Computed values

[r²SCAN] Zr13In3 (Amm2): average volume per atom = 23 Å3/atom
[r²SCAN] LaMgIrZn2 (Imm2): single-crystal elastic constant C11 = 111 GPa, single-crystal elastic constant C12 = 63.0 GPa, single-crystal elastic constant C13 = 58.9 GPa, single-crystal elastic constant C22 = 110 GPa, single-crystal elastic constant C23 = 53.3 GPa, single-crystal elastic constant C33 = 106 GPa
[r²SCAN] orthorhombic Sn2Au9Sr3 (Immm): real permittivity ε′ at 633 nm = -13, imaginary relative permittivity (2nk) at 633 nm = 17
[r2SCAN+rVV10] monoclinic C8H6N3NaO2 (C2/c): average Na Bader charge = 0.90 e, average C Bader charge = 0.36 e, average O Bader charge = -1.32 e, average N Bader charge = -0.53 e, average H Bader charge = 0.08 e